* CdSc₂Se₄, atomically thin sheet: PBE theoretical band gap Eg 1.30 eV
* KAgTa₂O₆ in P4/mmm, 1 + 1 superlattice: PBEsol (remark: doubtful) directionally averaged hole effective mass (harmonic mean) 1.624 m₀
* Ta₂WCo in Fm3̄m: PBEsol magnetization M 0.26 Bohr magnetons per atom
* Ge: LDA+SOC density of states N(E) averaged over approximately EF ± 0.4 eV 0.047 states/eV per atom
* CsVI₃ in P6₃/mmc: PBEsol E_f -1.09 eV/atom
* HfSiC₂ in P6₃mc: PBEsol volume per atom 13.0 Å³/atom
* Sn₂GeSiO₈ in I4̄: RPBE (remark: doubtful) directionally averaged hole effective mass (harmonic mean) 8.648 m₀
* Sr₂MgZnF₈ in P4/mmm, 1 + 1 superlattice: PBEsol+D3(BJ) theoretical band gap Eg 4.60 eV
* CuGeO₂ in P3m1: MS2 (remark: doubtful: the average over energy may be far from the value at the Fermi level itself, and can even change the other way) density of states N(E) averaged over approximately EF ± 0.4 eV 0.546 states/eV per atom, spin polarisation near the Fermi level -42.61 %
* CrPCl, atomically thin sheet, two layers, turned 180°, P over Cr: LDA largest single-site spin moment (m_max) 2.155 Bohr magnetons
* ordered KCl₀.₅I₀.₅ in C2/m: LDA volume per atom 33.2 Å³/atom
* WTe₂, atomically thin sheet, two layers, turned 180°, Te over a hollow: HSE06 theoretical band gap Eg 1.62 eV
* ordered AlAs₀.₅P₀.₅ in Pmmm, 3 + 3 superlattice: PBE density of states N(E) averaged over approximately EF ± 0.4 eV 0.331 states/eV per atom
* PdPtAs₄ in C2, 2 + 2 superlattice: PBEsol (remark: doubtful: the k-points may have missed a band edge, or a crossing of bands) electron effective mass 0.14 m₀
* Li₄ZnFeO₄ in P3̄m1, 1 + 1 superlattice: r2SCAN+rVV10 magnetization M 0.40 Bohr magnetons per atom
* cubic CsPbCl₃ in Pm3̄m: PBEsol ρ 4.192 g/cm^3, average nearest-neighbor distance 3.039 Å, a-axis lattice constant 5.613 Å, average distance from Pb to its 6 nearest neighbors 2.807 Å [measured: density = 4.168 g/cm³ (cubic perovskite, 323 K, X-ray), a = 5.61 Å (cubic perovskite)]